| Crystal | Space group | Method | Result |
|---|---|---|---|
| C₃H₁₀Cl₂N₂O₄ | P1̄ | r2SCAN+rVV10 | elastic constant (C45) 0.3 GPa; elastic constant (C46) -0.8 GPa; elastic constant (C56) -0.3 GPa |
| ScFe5Al7 | Imm2 | r2SCAN | elastic constant (C11) 286 GPa; elastic constant (C12) 68.7 GPa; elastic constant (C13) 38.2 GPa; elastic constant (C22) 291 GPa; elastic constant (C23) 32.2 GPa; elastic constant (C33) 297 GPa |
| HfTe₄Cl₆ | P1̄ | r2SCAN+rVV10 | elastic constant (C11) 22.6 GPa; elastic constant (C12) 10.6 GPa; elastic constant (C13) 16.4 GPa; elastic constant (C22) 34.2 GPa; elastic constant (C23) 15.2 GPa; elastic constant (C33) 24.8 GPa |
| Nb₂CoBaO₈ | P1̄ | r2SCAN+U | elastic constant (C44) 34.5 GPa; elastic constant (C55) 34.3 GPa; elastic constant (C66) 36.1 GPa; elastic constant (C14) -8.6 GPa; elastic constant (C15) 17.5 GPa; elastic constant (C16) 14.2 GPa |
| ZnAg₂SrF₈ | P1̄ | r2SCAN | elastic constant (C11) 48.6 GPa; elastic constant (C12) 41.7 GPa; elastic constant (C13) 47.9 GPa; elastic constant (C22) 105 GPa; elastic constant (C23) 50.0 GPa; elastic constant (C33) 96.1 GPa |
| Al₂Ba₃Ge₄ | C2/m | r2SCAN | elastic constant (C44) 30.6 GPa; elastic constant (C55) 29.3 GPa; elastic constant (C66) 43.3 GPa; elastic constant (C15) 4.0 GPa; elastic constant (C25) -1.6 GPa; elastic constant (C35) 1.7 GPa |
| Ti₆O₂N | Pnnm | r2SCAN | elastic constant (C11) 390 GPa; elastic constant (C12) 105 GPa; elastic constant (C13) 106 GPa; elastic constant (C22) 388 GPa; elastic constant (C23) 99.2 GPa; elastic constant (C33) 391 GPa |
| Al₁₅Fe₉O₃₂ | C2 | r2SCAN+U | elastic constant (C44) 75.6 GPa; elastic constant (C55) 71.9 GPa; elastic constant (C66) 96.7 GPa; elastic constant (C15) -37.9 GPa; elastic constant (C25) 32.4 GPa; elastic constant (C35) -2.1 GPa |
| C14H14CuN8O12 | P-1 | r2SCAN+rVV10 | elastic constant (C11) 28.2 GPa; elastic constant (C12) 15.3 GPa; elastic constant (C13) 14.1 GPa; elastic constant (C22) 58.9 GPa; elastic constant (C23) 28.0 GPa; elastic constant (C33) 53.6 GPa |
| VHfCa₂O₆ | P2₁/c | r2SCAN+U | elastic constant (C46) 5.8 GPa |
| Ga₆CuRh₅ | Immm | r2SCAN | elastic constant (C44) 67.2 GPa; elastic constant (C55) 7.1 GPa; elastic constant (C66) 79.4 GPa |
| MnNaKSi₄O₁₀ | P1̄ | r2SCAN+U | elastic constant (C11) 167 GPa; elastic constant (C12) 31.4 GPa; elastic constant (C13) 31.7 GPa; elastic constant (C22) 48.0 GPa; elastic constant (C23) 39.4 GPa; elastic constant (C33) 138 GPa |
| SrMnS₂O₈ | R3̄ | r2SCAN+U | elastic constant (C11) 120 GPa; elastic constant (C12) 47.8 GPa; elastic constant (C13) 43.2 GPa; elastic constant (C33) 80.5 GPa; elastic constant (C44) 40.7 GPa; elastic constant (C14) 9.7 GPa |
| Sr₂CaB₂O₆ | C2/m | r2SCAN | elastic constant (C11) 226 GPa; elastic constant (C12) 51.7 GPa; elastic constant (C13) 60.7 GPa; elastic constant (C22) 216 GPa; elastic constant (C23) 60.9 GPa; elastic constant (C33) 128 GPa |
| YMn₂AlO₈B₂ | Pc | r2SCAN+U | elastic constant (C11) 179 GPa; elastic constant (C12) 90.8 GPa; elastic constant (C13) 91.5 GPa; elastic constant (C22) 248 GPa; elastic constant (C23) 119 GPa; elastic constant (C33) 265 GPa |
| Y4ZrP5 | I4/mmm | r2SCAN | elastic constant (C11) 187 GPa; elastic constant (C12) 77.9 GPa; elastic constant (C13) 31.5 GPa; elastic constant (C33) 232 GPa; elastic constant (C44) 55.4 GPa; elastic constant (C66) 99.2 GPa |
| Ba6BiSb2As | P21/c | r2SCAN+rVV10 | elastic constant (C11) 37.4 GPa; elastic constant (C12) 23.0 GPa; elastic constant (C13) 16.4 GPa; elastic constant (C22) 55.1 GPa; elastic constant (C23) 17.4 GPa; elastic constant (C33) 26.8 GPa |
| Nd₃Ba₃NaSi₆O₂₀ | Ama2 | r2SCAN | elastic constant (C44) 43.2 GPa; elastic constant (C55) 42.7 GPa; elastic constant (C66) 42.1 GPa |
| IrSr₃O₆ | P2₁/c | r2SCAN | elastic constant (C11) 168 GPa; elastic constant (C12) 107 GPa; elastic constant (C13) 71.3 GPa; elastic constant (C22) 181 GPa; elastic constant (C23) 64.5 GPa; elastic constant (C33) 203 GPa |
| SnBa₂Te₂S₂ | P2₁/m | r2SCAN+rVV10 | elastic constant (C44) 18.4 GPa; elastic constant (C55) 20.7 GPa; elastic constant (C66) 11.7 GPa; elastic constant (C15) -7.7 GPa; elastic constant (C25) 1.0 GPa; elastic constant (C35) 9.0 GPa |
| Au₄Cu₃Mn₂ | C2/m | r2SCAN | elastic constant (C11) 198 GPa; elastic constant (C12) 121 GPa; elastic constant (C13) 104 GPa; elastic constant (C22) 173 GPa; elastic constant (C23) 130 GPa; elastic constant (C33) 186 GPa |
| Cr₂MgTe₄ | Fd3̄m | r2SCAN+rVV10 | elastic constant (C11) 74.2 GPa; elastic constant (C12) 45.0 GPa; elastic constant (C44) 28.9 GPa |
| Co₂CrTi | P4/mmm | r2SCAN | elastic constant (C11) 327 GPa; elastic constant (C12) 86.1 GPa; elastic constant (C13) 127 GPa; elastic constant (C33) 305 GPa; elastic constant (C44) 128 GPa; elastic constant (C66) 78.5 GPa |
| rhombohedral ZrCoF₆ | - | r2SCAN+U | elastic constant (C15) 0.6 GPa |